DFT results

[PET-OMat-S (machine-learned potential)] Cd2SSe (Pmm2), neutral Cd vacancy (next to 4 Se), 24-atom cell, from the pure elements: formation enthalpy = 3.30 eV
[MACE-MPA-0 (machine-learned potential)] Pb3Sn2SSe4 (I4/mmm) (remark: without LO-TO splitting): highest optical phonon frequency at Γ = 178 cm⁻¹
[DFT-PBEsol] orthorhombic Ca1 Mo1 O3 (Pnma, no. 62): DOS within ~0.4 eV of EF = 0.503 states/eV per atom
[HSEsol] monoclinic Bi2 I2 S1 Se1 (Pm, no. 6), nanosheet, 1-layer slab: computed band gap Eg = 2.20 eV
[DFT-PBEsol] rhombohedral Mg2 Pd3 Sn2 (R3m, no. 160): minimum optical phonon frequency ω_min at the Γ point (imaginary modes negative) = 64.06 cm⁻¹
[HSE12] rhombohedral Ge1 In1 Te1 (R3̄m, no. 166), nanosheet, 2L: ionization potential = 5.30 eV
[MACE-MPA-0 (machine-learned potential)] Zr4PtGa (I422), Ta substituting for Zr, 1 in 16: ΔE_sub = 0.69 eV
[DFT-PBEsol] hexagonal C1 Sc1 Te1 Y1 (P6₃mc, no. 186), (112̄0) face, 9.2 Å thick film: ionization potential = 4.14 eV
[DFT-PBEsol] tetragonal Ni6 Sb1 Te2 (I4mm, no. 107), Br_Te (8-fold site), 1-in-8 replacement: DOS within ~0.4 eV of EF = 0.765 states/eV per atom
[PET-OMat-S (machine-learned potential)] antifluorite potassium hexabromoiridate(IV), V_Br×, 36-atom simulation cell, with respect to the elemental phases: formation enthalpy = 1.10 eV
[DFT-PBEsol] monoclinic Cs4 O4 Rh1 (C2/m, no. 12): maximum atom-resolved spin moment = 1.351 μB
[DFT-HSE06] trigonal Cu2 Ir1 Mg3 (P3̄m1, no. 164), (101̄0) face, 3.8 Å thick film: WF = 3.08 eV
[PET-MAD-S 1.6 (machine-learned potential)] tetragonal Ba1 Ga1 Pt1 Sn2 (I4mm, no. 107): incompressibility = 65 GPa
[Stillinger-Weber (force field)] Cd2Hg3Te5 (Imm2): VRH shear modulus G = 16.49 GPa, VRH-averaged elastic modulus E = 43.80 GPa, Poisson's ratio (Hill) = 0.328, longitudinal wave velocity of the polycrystalline aggregate = 2.993 km s⁻¹, aggregate shear-wave velocity VS = 1.514 km s⁻¹, Debye temperature ΘD from the average sound velocity = 156.3 K
[DFT-PBEsol] orthorhombic Sn1 Ti5 (Cmmm, no. 65), (100) face, 4.0 Å thick film: DOS within ~0.2 eV of EF = 1.497 states/eV per atom
[DFT-HSE06] tetragonal Pd9 V1 Zn2 (P4/mmm, no. 123), Vac_Pd× (site 3 of 4), 48-atom simulation cell, with respect to the elemental phases (remark: doubtful: it includes the strain energy of another functional's geometry): formation enthalpy = 1.37 eV
[DFT (LDA)] orthorhombic Cu1 Mg2 Y2 (Ibam, no. 72) (remark: doubtful: it includes the strain energy of another functional's geometry): E_f = -0.08 eV per atom
[DFT-r2SCAN] tetragonal As4 In2 Mg1 Sn1 (I4̄2m, no. 121), Ge_In, 1-in-10 replacement: computed largest energy gap near the Fermi level = 0.442 eV, computed energy of the lowest unoccupied state relative to the highest occupied state = 0.000 eV
[SevenNet-0 (machine-learned potential)] monoclinic Br2 O2 Pb4 S1 (C2/m, no. 12), (010) face, 6.1 Å thick film: surface formation energy = 0.34 J m⁻²
[DFT-r2SCAN] monoclinic Au3 Ba1 Si1 (P2₁/m, no. 11): lattice parameter a = 4.682 Å, b-axis length = 9.276 Å, c lattice constant = 5.238 Å
[DFT-r2SCAN] trigonal As1 In4 P3 (P3m1, no. 156), S_As (site 1 of 2), 1-in-6 replacement: ΔE_sub = 0.21 eV
[r2SCAN+rVV10] MnCr2O8 (P-3), sheet, 1 layer: mean NN distance = 1.649 Å, thickness excluding van der Waals radii = 6.382 Å, lattice parameter a = 4.941 Å
[HISS] monoclinic F5 In1 Zn1 (C2/c, no. 15): computed largest energy gap near the Fermi level = 6.791 eV, computed energy of the lowest unoccupied state relative to the highest occupied state = 6.791 eV
[DFT-PBEsol] rhombohedral C5 Ta2 Ti2 W1 (R3m, no. 160): DOS within ~0.4 eV of EF = 0.308 states/eV per atom
[r2SCAN+rVV10+SOC] Heusler MgPd₂Sb: DOS within ~0.4 eV of EF = 0.304 states/eV per atom
[TASK] orthorhombic iridium monoboride (IrB) (Cmcm, no. 63): DOS within ~0.2 eV of EF = 0.103 states/eV per atom
[r2SCAN+SOC] tetragonal Bi2 Ca1 Rh1 (P4/nmm, no. 129), (100) face, 9.0 Å thick film: WF = 3.71 eV
[AM05] cubic Cr1 Fe4 Ir1 (F4̄3m, no. 216), Pt_Ir, 1-in-4 replacement (remark: doubtful: it includes the strain energy of another functional's geometry): ΔE_sub = -0.18 eV
[HISS+SOC] orthorhombic Al1 Lu1 Si1 (Cmcm, no. 63), (110) face, 14.7 Å thick film: DOS within ~0.2 eV of EF = 0.318 states/eV per atom
[DFT-r2SCAN] Ir2CoPt (R3m), (11-20) surface, 4.0 Å film: WF = 4.79 eV
[HSE06@PBE] monoclinic strontium sulfite (SrSO₃) (P2₁/m, no. 11), (010) face, 7.9 Å thick film: ionization potential = 6.61 eV
[DFT-r2SCAN] monoclinic Pb4 Se4 Sn1 Te4 Zn3 (C2/m, no. 12): average bond length from Sn to its 6 closest atoms = 3.003 Å, average bond length from Zn to its 6 closest atoms = 2.900 Å